We ran r2SCAN+rVV10 on a surface Si atom (bonded to 3 Si, and to O of the adsorbate; 0.6 Å below the adsorbate-free surface's top heavy atom) beside reacted N2O (split into N2 (with no bond to the surface) and O (on Si)) on Si(111):H with a single H on every topmost Si atom (at a coverage of 0.87/nm²) (remark: other products may be lower) and found that its shortest bond length Si-Si is 2.31 Å, its longest bond length Si-Si is 2.40 Å and its bond length Si-O (to the adsorbate) is 1.65 Å.